DFT results

Zn0.125Mg0.875GeP2 (I-42d), random alloy | HSE06 | separation between the VBM and the conduction-band edge close to wave vector (0.14, 0, 1) 2.16 eV | energy gap to the conduction band edge at the zone-boundary point k = (0.5, 0.5, 0) 2.40 eV
monoclinic CdSnSbP (Cc), tin monovacancy (V$_\text{Sn}$), growth conditions most conducive to defect formation | r²SCAN+rVV10 with HSE06 band edges | defect formation energy E^f for a mid-gap Fermi level 1.34 eV
Ti3Ga2Al (Cmmm), (110) surface, ending in half a plane of Al over Ti | r2SCAN | displacement of surface aluminum atoms away from the middle of the slab -0.10 Å
NaPr(SeO4)2 (P-1), interstitial H | r²SCAN with HSE06 band edges | zero-phonon transition energy for hole capture by the q = -1 defect 3.14 eV | Franck–Condon relaxation energy on hole trapping by the -1 charge state 1.42 eV | mean phonon energy of the q → q + 1 hole-capture transition with q = -1 52 meV | classical hole capture barrier (q = -1) 0.52 eV | peak photon energy emitted if hole capture by the -1 charge state is radiative 1.72 eV | emission bandwidth at room temperature for hole capture by a center of charge -1 0.73 eV
monoclinic Li$_{3}$TaO$_{4}$ (P2/c) | r2SCAN | energy above the convex hull 0.0 meV atom⁻¹ | atomisation energy per atom 5.72 eV atom⁻¹ | mass density 5.93 g/cm³ | formation energy with SOC -2.708 eV atom⁻¹
AuAlSe2 (P42/m), (211) surface, ending in Al over Se, from the bulk band edges | HSE06 | IP 6.62 eV
Hf$_{1.5}$Ti$_{1.5}$Ni$_{20}$B$_{6}$ (Fm-3m), random solid solution | r2SCAN | ΔE$_{f}$ -0.43 eV atom⁻¹
L10 MnIr (P4/mmm), aluminum dissolved at low concentration | r2SCAN (remark: it replaces Mn; with a chemical potential of -0.91 eV for the replaced atom) | solution energy relative to the elemental solute -1.50 eV